{"compound": "gaseous MgCl(NHMe)", "system": "name: chloro(methylamido)magnesium", "method": "PBE0-D3(BJ)//ωB97X-D3(BJ)", "remark": "not checked against measurements", "vertical ionization energy [eV]": 8.25, "adiabatic ionization energy [eV]": 7.95, "vertical electron affinity [eV]": 0.22, "adiabatic electron affinity [eV]": 0.79, "anion vertical detachment energy [eV]": 1.46}
{"compound": "gaseous Fe(CO)3(NH3)", "system": "name: amminetricarbonyliron", "method": "ωB97M-V//ωB97X-D3(BJ)", "remark": "not checked against measurements", "vertical ionization energy [eV]": 6.86, "vertical electron affinity [eV]": 0.08}
{"compound": "gaseous VO(OH)", "system": "name: hydroxooxovanadium", "method": "ωB97M-V//ωB97X-D3(BJ)", "remark": "not checked against measurements", "vertical ionization energy [eV]": 8.83, "adiabatic ionization energy [eV]": 8.17, "vertical electron affinity [eV]": 1.02, "adiabatic electron affinity [eV]": 1.21, "anion vertical detachment energy [eV]": 1.33}
{"compound": "gaseous Ta(SiMe3)Cl4", "system": "name: tetrachloro(trimethylsilyl)tantalum", "method": "B2GP-PLYP-D3(BJ)//ωB97X-D3(BJ)", "remark": "not checked against measurements", "vertical ionization energy [eV]": 8.89, "adiabatic ionization energy (the cation is rearranged) [eV]": 7.33, "vertical electron affinity [eV]": 1.69, "adiabatic electron affinity [eV]": 2.12, "anion vertical detachment energy [eV]": 2.49}
{"compound": "gaseous Ti(NMe2)(OH)2", "system": "name: (dimethylamido)dihydroxotitanium", "method": "CCSD(T)//ωB97X-D3(BJ)", "remark": "not checked against measurements", "vertical ionization energy [eV]": 6.58, "adiabatic ionization energy [eV]": 6.47}
{"compound": "gaseous WO2Cl", "system": "name: chlorodioxotungsten", "method": "PBE0-D3(BJ)//ωB97X-D3(BJ)", "remark": "not checked against measurements", "vertical ionization energy [eV]": 10.09, "adiabatic ionization energy [eV]": 9.48, "vertical electron affinity [eV]": 2.30, "adiabatic electron affinity [eV]": 2.44, "anion vertical detachment energy [eV]": 2.57}
{"compound": "gaseous SbHCl2", "system": "name: dichlorohydridoantimony", "method": "PBE0-D3(BJ)//ωB97X-D3(BJ)", "remark": "not checked against measurements", "vertical ionization energy [eV]": 10.02, "adiabatic ionization energy (the cation is rearranged) [eV]": 9.08, "vertical electron affinity [eV]": 0.34, "adiabatic electron affinity [eV]": 1.83, "anion vertical detachment energy [eV]": 3.50}
{"compound": "gaseous RuF2(NH2)", "system": "name: amidodifluororuthenium", "method": "CCSD(T)//ωB97X-D3(BJ)", "remark": "not checked against measurements; a ground state's spin is unsure; spin-contaminated", "vertical ionization energy [eV]": 9.04, "adiabatic ionization energy [eV]": 8.81, "vertical electron affinity [eV]": 1.43}
{"compound": "gaseous FeCp(SiH3)(CO)2", "system": "name: dicarbonyl(cyclopentadienyl)(silyl)iron", "method": "B2GP-PLYP-D3(BJ)//ωB97X-D3(BJ)", "remark": "not checked against measurements", "vertical ionization energy [eV]": 8.66}
{"compound": "gaseous TiCl2I", "system": "name: dichloroiodotitanium", "method": "B2GP-PLYP-D3(BJ)//ωB97X-D3(BJ)", "vertical ionization energy [eV]": 8.46}
{"compound": "gaseous InCl2(NEt2)", "system": "name: dichloro(diethylamido)indium", "method": "PBE0-D3(BJ)//ωB97X-D3(BJ)", "remark": "not checked against measurements", "vertical ionization energy [eV]": 8.22, "vertical electron affinity [eV]": 0.40, "adiabatic electron affinity [eV]": 1.79, "anion vertical detachment energy [eV]": 2.59}
{"compound": "gaseous SiOF(OH)", "system": "name: fluoro(hydroxo)oxosilicon", "method": "PBE0-D3(BJ)//ωB97X-D3(BJ)", "remark": "not checked against measurements", "vertical ionization energy [eV]": 11.47, "adiabatic ionization energy [eV]": 10.84, "vertical electron affinity [eV]": 0.32, "adiabatic electron affinity [eV]": 1.14, "anion vertical detachment energy [eV]": 2.43}
{"compound": "gaseous GaH(NH3)", "system": "name: amminehydridogallium", "method": "CCSD(T)//ωB97X-D3(BJ)", "remark": "not checked against measurements", "vertical ionization energy [eV]": 7.39, "adiabatic ionization energy [eV]": 7.04}
{"compound": "gaseous AsFBr2", "system": "name: dibromofluoroarsine", "method": "B2GP-PLYP-D3(BJ)//ωB97X-D3(BJ)", "vertical ionization energy [eV]": 10.46}
{"compound": "gaseous SnF(OH)2", "system": "name: fluorodihydroxotin", "method": "r2SCAN-D4//ωB97X-D3(BJ)", "remark": "not checked against measurements", "vertical ionization energy [eV]": 9.54, "adiabatic ionization energy [eV]": 8.78, "vertical electron affinity [eV]": 2.39, "adiabatic electron affinity [eV]": 3.17, "anion vertical detachment energy [eV]": 3.65}
{"compound": "gaseous NiCl2(SMe2)", "system": "name: dichloro(dimethyl sulfide)nickel", "method": "PBE0-D3(BJ)//ωB97X-D3(BJ)", "remark": "not checked against measurements", "vertical ionization energy [eV]": 9.27, "vertical electron affinity [eV]": 1.97, "adiabatic electron affinity [eV]": 2.08, "anion vertical detachment energy [eV]": 2.23}